Computed values

Compound  Space group  Method  Remark  Energy of mixing from MgB2H8 and CdB2H8 in the P42nm structure [meV/atom]
ordered Mg$_{0.5}$Cd$_{0.5}$B$_2$H$_8$  Cmm2, No. 35  PET-OMat-S+D3(BJ) (machine-learned potential)  doubtful: the cell and its end members may not have kept one structure  1.083